Calculated properties

PET-MAD-S 1.6 (machine-learned potential) run on orthorhombic W2MoO9 (Cmmm, orthorhombic), uniaxially strained by +1.6% along [001], zero transverse strain finished: strain energy per atom = 5.783 meV atom⁻¹, uniaxial normal stress (compression negative) = 7.658 GPa
PBE run on cubic NaSrIn3P4 (P-43m, cubic), under biaxial strain of +3% in the (001) plane finished: strain energy per atom = 10.04 meV atom⁻¹, average in-plane stress (tensile positive) = 1.864 GPa
PBEsol run on monoclinic Sn2ZnO3 (C2/m, monoclinic), under biaxial strain of +1% in the (001) plane finished: strain energy per atom = 1.448 meV atom⁻¹, average in-plane stress (tensile positive) = 1.641 GPa
PBEsol run on orthorhombic Sn5SSe2Te2 (Imm2, orthorhombic), under biaxial strain of +2% in the (100) plane finished: strain energy per atom = 5.389 meV atom⁻¹, average in-plane stress (tensile positive) = 1.544 GPa
optB88-vdW run on tetragonal NbNi9Al2 (P4/mmm, tetragonal), uniaxial [100] strain of -0.75% finished: strain energy per atom = 0.315 meV atom⁻¹, uniaxial normal stress (compression negative) = -1.210 GPa
LDA run on trigonal Mg2ZnO3 (P-3m1, trigonal), under biaxial strain of +1.2% in the (0001) plane finished: strain energy per atom = 3.317 meV atom⁻¹, average in-plane stress (tensile positive) = 4.454 GPa
PET-OMat-S+D3(BJ) (machine-learned potential) run on Ga4Se3S (P3m1), +1% biaxial strain in the (0001) plane finished: strain energy per atom = 1.697 meV atom⁻¹, average in-plane stress (tensile positive) = 1.124 GPa
PBE run on monoclinic Ga4AlAsPSb3 (Cm, monoclinic), uniaxial [001] strain of -1.5% finished: strain energy per atom = 1.998 meV atom⁻¹, uniaxial normal stress (compression negative) = -1.582 GPa
LDA run on Ge2PBr, nanosheet, biaxially strained in plane by -2% finished: strain energy per atom = 5.382 meV atom⁻¹, average in-plane stress σ2D (+ tensile, − compressive) = -2.223 N/m
PET-OMat-S (machine-learned potential) run on monoclinic CoPdTe4 (P2/m, monoclinic), under biaxial strain of -0.8% in the (001) plane finished: strain energy per atom = 0.713 meV atom⁻¹, average in-plane stress (tensile positive) = -0.594 GPa
PET-OMat-S (machine-learned potential) run on monoclinic Mo2CoS4 (C2/m, monoclinic), +2% biaxial strain in (010), no Poisson relaxation finished: strain energy per atom = 8.129 meV atom⁻¹, average in-plane stress (tensile positive) = 4.025 GPa
MACE-MPA-0 (machine-learned potential) run on monoclinic Pt2PdNiSi4 (Pm, monoclinic), under biaxial strain of -1.2% in the (100) plane finished: strain energy per atom = 3.573 meV atom⁻¹, average in-plane stress (tensile positive) = -3.365 GPa
PBE+D4 run on hexagonal Ba2H3NO6 (P-62m, hexagonal), uniaxially strained by +2% along [0001], zero transverse strain finished: strain energy per atom = 1.506 meV atom⁻¹, uniaxial normal stress (compression negative) = 1.727 GPa
PET-MAD-S 1.6 (machine-learned potential) run on ScInN2 (C2/m), +2% biaxial strain in the (001) plane finished: strain energy per atom = 11.81 meV atom⁻¹, average in-plane stress (tensile positive) = 7.779 GPa
PET-OMat-S (machine-learned potential) run on Ge2SiN4 (Cc), +1.12% shear strain between [010] and [001] finished: strain energy per atom = 0.435 meV atom⁻¹, τ = 1.125 GPa
PBEsol run on paraelectric lithium niobate (R-3c, rhombohedral), -4.5% biaxial strain in (0001), no Poisson relaxation finished: strain energy per atom = 58.40 meV atom⁻¹, average in-plane stress (tensile positive) = -21.57 GPa
SevenNet-0+D3(BJ) (machine-learned potential) run on BiSb3SeTe5 (Cm), -4.5% biaxial strain in the (100) plane, other dimensions held finished: strain energy per atom = 42.54 meV atom⁻¹, average in-plane stress (tensile positive) = -5.443 GPa
r²SCAN run on triclinic HfTiZr2O8 (P-1, triclinic), +3% biaxial strain in (001), no Poisson relaxation finished: strain energy per atom = 29.60 meV atom⁻¹, average in-plane stress (tensile positive) = 12.52 GPa
MACE-MPA-0 (machine-learned potential) run on GeS (R3m), -1.5% biaxial strain in the (0001) plane (remark: doubtful: it relaxed to a cell whose proportions differ from the given one's by over 8%) finished: strain energy per atom = 1.690 meV atom⁻¹, average in-plane stress (tensile positive) = -0.859 GPa
GFN1-xTB (tight binding) run on monoclinic SnGeSi (Cm, monoclinic), under biaxial strain of +1.6% in the (001) plane finished: strain energy per atom = 4.043 meV atom⁻¹, average in-plane stress (tensile positive) = 1.558 GPa
PBEsol run on orthorhombic SrScSn2Si2 (Amm2, orthorhombic), -1.5% biaxial strain in (001), no Poisson relaxation (remark: doubtful) finished: strain energy per atom = 5.241 meV atom⁻¹
r²SCAN run on stannite-type Cu2HgGeS4, under biaxial strain of +0.75% in the (001) plane finished: strain energy per atom = 0.576 meV atom⁻¹, average in-plane stress (tensile positive) = 0.616 GPa
PBE run on orthorhombic barium metaplumbate, uniaxially strained by -1.5% along [100], zero transverse strain finished: strain energy per atom = 2.190 meV atom⁻¹, uniaxial normal stress (compression negative) = -2.703 GPa
MACE-MPA-0 (machine-learned potential) run on hexagonal AlCu (P-6m2, hexagonal), uniaxial [1-100] strain of +2% finished: strain energy per atom = 1.961 meV atom⁻¹, uniaxial normal stress (compression negative) = 2.298 GPa
PET-OMat-S (machine-learned potential) run on HfVO4 (Cmmm), -1.5% uniaxial strain along [001] finished: strain energy per atom = 2.619 meV atom⁻¹, uniaxial normal stress (compression negative) = -4.912 GPa
PBE run on HfZr3O8 (P-4m2), +1.5% biaxial strain in the (001) plane finished: strain energy per atom = 7.976 meV atom⁻¹, average in-plane stress (tensile positive) = 7.658 GPa
PBEsol run on orthorhombic MgZnSiO4 (I2_12_12_1, orthorhombic), uniaxial [010] strain of +1.5% finished: strain energy per atom = 0.279 meV atom⁻¹, uniaxial normal stress (compression negative) = 0.687 GPa
PET-OMat-S (machine-learned potential) run on HfZrCrN3 (P3m1), -0.75% uniaxial strain along [1-100] finished: strain energy per atom = 0.635 meV atom⁻¹, uniaxial normal stress (compression negative) = -2.564 GPa
LDA run on alpha-SnSe (Pnma), +3.6% shear strain between [001] and [100] finished: strain energy per atom = 1.911 meV atom⁻¹, τ = 0.659 GPa
SevenNet-l3i5 (machine-learned potential) run on cubic cesium hexachloroplatinate (Cs2PtCl6) (Fm-3m, cubic), uniaxial [001] strain of +0.75% finished: strain energy per atom = 0.051 meV atom⁻¹, uniaxial normal stress (compression negative) = 0.068 GPa
PET-OMAD-S (machine-learned potential) run on cubic palladium diselenide, under biaxial strain of -1.5% in the (110) plane finished: strain energy per atom = 2.389 meV atom⁻¹, average in-plane stress (tensile positive) = -1.323 GPa
PBEsol run on rhombohedral Cd7ZnS4Te4 (R3m, rhombohedral), uniaxially strained by +3% along [0001], zero transverse strain finished: strain energy per atom = 6.079 meV atom⁻¹, uniaxial normal stress (compression negative) = 2.480 GPa